Calculated properties

Within transition-state theory with Eckart tunneling on r²SCAN-D4//ωB97X-D3(BJ), the gas-phase abstraction MoCp2Cl2 + CH3 → MoCp2Cl + CH3Cl (remark: not checked against measurements) is found to have a log10 of the bimolecular rate constant in cm³/(molecule·s) at 100 °C (high-pressure limit) of -17.3, a log10 of the bimolecular rate constant in cm³/(molecule·s) at 200 °C (high-pressure limit) of -16.5, a log10 of the bimolecular rate constant in cm³/(molecule·s) at 300 °C (high-pressure limit) of -15.9 and a log10 of the bimolecular rate constant in cm³/(molecule·s) at 400 °C (high-pressure limit) of -15.6. Interstitial Ta in Si2CN4 [Aea2] was studied in DFT-HSE06, where its shortest Ta–N bond length, q = -3 equals 2.00 Å. Within RPBE, P on Si's site near Si on Ni's site in Ni2Si [Pnma, #62] (replacing one 4c Ni atom whose nearest neighbor is Si at 2.32 Å) (remark: not checked against measurements) is found to have a ΔEf relative to substitutional P on the Ni sublattice, at the 4c Ni site with its closest neighbour Si at 2.32 Å of -0.31 eV. Within binary-encounter-Bethe (BEB) theory on Hartree-Fock orbitals with an ωB97M-V threshold, gaseous AsH2(SH) (name: (sulfanyl)arsine) (remark: this method missed its lab check) is found to have a peak electron-impact TICS of 8.93 Å². Within DFT-HSE06, an O vacancy holding one H (charge 0; as H on metal; the missing O was bonded to 2 In and 1 Zn; nearest metals Zn at 1.8 Å, In at 2.2 Å, In at 2.3 Å, Zn at 2.9 Å and Ga at 3.5 Å) in amorphous mixed oxide of indium, gallium and zinc in the atomic proportions 2:1:2 (remark: not checked against measurements; a learned potential made the glass; it may ionize in a larger cell) is found to have an excess energy over the mean of the next higher and next lower charge states (positive means never the ground state) of 1.03 eV. Migration of the vanadium interstitial in zircon-type HfSiO4 (path: the lowest for long-range travel along one line, charge +2) was studied in DFT-PBEsol (remark: the supercell may bias an open shell's anisotropy; not checked against measurements), where its lowest principal component of the activation elastic dipole tensor, transition state minus the orientation average of the ground state (positive if the crystal expands) equals -3.6 eV, its second-largest eigenvalue of the migration dipole tensor P_sad − ⟨Pgs⟩, ground state averaged over its orientations, positive sign for dilation equals 2.6 eV and its maximum eigenvalue of the elastic dipole difference P_saddle − ⟨Pgs⟩, with ⟨ ⟩ the average over orientations (positive = expansive) equals 7.5 eV. Within DFT-r2SCAN, a Ga atom (bonded to 4 O; 2.90 Å from the defect) at an O vacancy holding one H (charge +1; as H on metal; the missing O was bonded to 1 Ga and 2 Zn; nearest metals Zn at 1.7 Å, Zn at 2.0 Å, Ga at 2.9 Å, Ga at 3.0 Å and Ga at 3.4 Å) in Ga-Zn-O in the amorphous phase (Ga:Zn at. ratio 1:1) (remark: not checked against measurements; a learned potential made the glass; without the cell's charged background, about 0.2 eV higher per unit of positive charge; with the core hole its sign may differ) is found to have an initial-state Ga 1s core-level binding energy shift relative to the Ga average in the defect-free film of 0.41 eV and a change in the atom's initial-state Ga 1s binding energy on introducing the defect of 0.52 eV. gaseous InH2Br (name: bromodihydridoindium) was studied in G0W0@ωB97X-D3(BJ)//ωB97X-D3(BJ), where its ionisation energy of occupied level 1, counted from the highest, degenerate levels grouped equals 10.2 eV. Within rev-vdW-DF2, the reaction SiI2* → SiI* + I* on Si-terminated Mo5Si3(110) is found to have a Si–I distance in the transition state, breaking bond of 2.77 Å, an imaginary frequency of the transition state (magnitude, rigid slab) of 39 cm^-1, a transition-state net Bader charge of the adsorbate of -0.32 e and a ZPVE correction to the forward barrier height of -0.01 eV. The reaction Ni(CO)4 → Ni(CO)3* + CO (neutral ligand's displacement) on hydroxylated α-Al2O3(0001), with 15.3 bridging OH per nm² (1.37 nm² cell) was studied in r²SCAN+rVV10 (remark: not checked against measurements), where its forward reaction barrier from the adsorbed state equals 1.13 eV, its transition-state energy relative to the separated reactants equals 0.65 eV, its reverse activation energy from the adsorbed products equals 0.38 eV and its overall activation energy, largest rise from any state to a later one, with desorption included equals 1.13 eV. the elementary step Si3H8* → SiH3SiHSiH3* + H* on the Cl-precovered (8.9 per nm²) Si-terminated IrSi(011) surface, axes b < a < c (1.57 nm² cell) was studied in r²SCAN+rVV10//rev-vdW-DF2 (remark: not checked against measurements; the layer rearranges into a higher form than its reference, and a lower one may exist), where its reaction energy with each species adsorbed separately equals -1.24 eV. The reaction SiCl3* → SiCl2* + Cl* (further dissociation; following Si2Cl6 → SiCl3* + SiCl3*; the grafted Si is bonded to one N of the surface; SiCl3 = trichlorosilyl) on clean β-Si3N4(0001) (1.50 nm² cell) was studied in r²SCAN+rVV10 (remark: not checked against measurements; other bonds change too; the starting surface has a lower form), where its reaction energy equals -2.83 eV.